First-principles data

crystal	space group	case	method	remark	result
PtFeZr2Sb2	I-42d	Mn replacing Fe, 1 in every 4 substituted	r2SCAN meta-GGA	doubtful	net spin moment of the cell 1 μB; largest spin moment on one atom 1.731 μB
Si3Ge2Sn	Pmm2	In replacing Sn (site 1 of 2), 1 in every 4 substituted	r2SCAN meta-GGA	-	lattice constant a 3.983 Å; lattice constant b 3.999 Å; lattice constant c 17.45 Å; mean distance from the doped site to its 4 nearest neighbours 2.595 Å; change in volume per atom -0.079 %